r2SCAN+SOC gives Zr$_2$GaC (space group R3m) a density of electronic states g(E) within roughly 0.2 eV on either side of the Fermi level of 0.306 states/eV per atom and an average v$_F$ of 5.383 10⁵ m/s.
hybrid DFT (HSE06) gives ZrNb2C2 (space group Immm) a density of electronic states g(E) within roughly 0.2 eV on either side of the Fermi level of 0.244 states/eV per atom.
DFT (r2SCAN) gives FeCo2PdN (space group P4/mmm) (+2.25% shear strain between [110] and [001]) a density of electronic states g(E) within roughly 0.2 eV on either side of the Fermi level of 0.570 states/eV per atom, a DOS spin polarization near E$_F$ of -75.01 %, a maximum local spin moment of 2.938 Bohr magnetons, a strain energy E$_s$ of 1.408 meV per atom and a shearing stress (τ) of 1.810 GPa.
SCAN+rVV10 predicts that Sr2Au3Ge (space group R-3m) has a density of electronic states g(E) within roughly 0.2 eV on either side of the Fermi level of 0.353 states/eV per atom.